{"formula": "NbK2FrO4", "sg": "I-42m", "xc": "PBEsol", "volume per atom [Å^3/atom]": 21.5}
{"formula": "Cd2MgSSe2", "sg": "Imm2", "case": "(100) surface, 12.6 Å slab", "xc": "HSE06", "computed bandgap energy [eV]": 2.67}
{"formula": "In2CuAgSe2Te2", "sg": "C2", "xc": "r2SCAN", "volume per atom [Å^3/atom]": 29.1}
{"formula": "Ni2PdS4", "sg": "I41/amd", "case": "nickel-site zinc (Zn_Ni), sublattice concentration 1/8", "xc": "HSE06", "remark": "doubtful: it includes the strain energy of another functional's geometry", "substitution energy [eV]": 0.60}
{"formula": "W3Ta3B4", "sg": "Cm", "case": "boron-site nitrogen (N_B) (site 1 of 3), sublattice concentration 1/12", "xc": "r2SCAN+rVV10", "substitution energy [eV]": 2.06}
{"formula": "BiGa3Pt4Sr2", "sg": "C222", "case": "gallium-site lithium (Li_Ga) (4-fold site), sublattice concentration 1/9", "xc": "PET-OMat-S (machine-learned potential)", "substitution energy [eV]": -0.51}
{"formula": "Ga3PtY4", "sg": "Cm", "case": "neutral native gallium interstitial (Ga_i), supercell size: 32 atoms", "xc": "r2SCAN", "density of states within about 0.4 eV of the Fermi energy [states/eV per atom]": 0.620}
{"formula": "ZrTiSe4", "sg": "P2/m", "case": "Mg substituting for Ti, 1 in 4", "xc": "PBEsol", "remark": "doubtful: it includes the strain energy of another functional's geometry", "substitution energy [eV]": 2.10}